First-principles data

[RPBE//rev-vdW-DF2] dissociation of adsorbed SiH(CH₃)₃ into adsorbed Si(CH₃)₃ and H on F-precovered Mo(110) (10.7 F atoms per nm²), 1.12 nm² of surface per periodic cell (remark: the layer rearranges into a higher form than its reference, and a lower one may exist; the layer has a lower arrangement that the search missed): activation barrier from the adsorbed reactant = 0.43 eV
[rev-vdW-DF2] Si₂Cl₆* dissociating to SiCl₂SiCl₃* + Cl* on Ni/Si-terminated NiSi(111) at 1.9 acac/nm², 1.54 nm² cell, acac: acetylacetonate (remark: this method missed its lab check on clean surfaces' barriers): activation barrier from the adsorbed reactant = 0.84 eV, energy of the transition state relative to the gas-phase reactant = 0.21 eV
[r2SCAN+rVV10//rev-vdW-DF2] the reaction Ru(C6H6)(chd)* → Ru(chd)* + C6H6* on Ru(10-15) precovered with 11.8 H per nm², 1.69 nm² cell, chd: 1,3-cyclohexadiene (remark: the same calculation in rev-vdW-DF2 missed its lab check on clean surfaces' barriers; an adsorbate's ring lies on the surface, and has nearly left its metal): activation barrier from the adsorbed reactant = 0.48 eV
[optB88-vdW//rev-vdW-DF2] H loss from Ti(CH₃)Cl₃* to form Ti(CH₂)Cl₃* and H* on the Si-terminated (111) facet of C54-type TiSi₂ already bearing 10.3 Cl adatoms per nm², 1.36 nm² of surface per periodic cell (remark: the same calculation in rev-vdW-DF2 missed its lab check on clean surfaces' barriers; the surface itself rearranges; the layer rearranges into a lower form than its reference; it may split as it lands; the layer has a lower arrangement that the search missed; counts from the reactant's rearranged layer; the top may be too high, as its layer is in a higher form than the reactant's; may include a further rebuilding of the surface): activation barrier from the adsorbed reactant = 1.84 eV
[r2SCAN+rVV10//rev-vdW-DF2] NH₃(ads) → NH₂(ads) + H(ads) on MeCp-covered Rh(211) (1.7 MeCp/nm²), 1.78 nm² of surface per periodic cell (remark: the same calculation in rev-vdW-DF2 missed its lab check on clean surfaces' barriers; the layer has a lower arrangement that the search missed; the slab's lower magnetic state isn't used): activation barrier from the adsorbed reactant = 0.92 eV, reverse activation barrier from the separately adsorbed products = 1.56 eV
[r2SCAN+rVV10//rev-vdW-DF2] Al(CH₃CH(CH₂)CH₃)2I* ⟶ Al(CH₃CH(CH₂)CH₃)2* + I* over Al-terminated D023-ZrAl₃(110) (remark: the same calculation in rev-vdW-DF2 missed its lab check): activation barrier from the adsorbed reactant = 0.62 eV, energy of the transition state relative to the gas-phase reactant = -1.14 eV
[r2SCAN+rVV10//rev-vdW-DF2] elementary step PF₃* + * → PF₂* + F* on Pt(111) (remark: the same calculation in rev-vdW-DF2 missed its lab check): activation barrier from the adsorbed reactant = 1.40 eV, energy of the transition state relative to the gas-phase reactant = -0.88 eV
[optB88-vdW//rev-vdW-DF2] the reaction HI* → H* + I* on Al-terminated θ-CuAl2(001) precovered with 6.8 I per nm², 1.46 nm² cell (remark: the same calculation in rev-vdW-DF2 missed its lab check on clean surfaces' barriers; the surface itself rearranges; the barrier may be too low, as DFT didn't follow the whole path): activation barrier from the adsorbed reactant = 0.81 eV, reverse activation barrier from the separately adsorbed products = 1.12 eV, energy of the transition state relative to the gas-phase reactant = 0.50 eV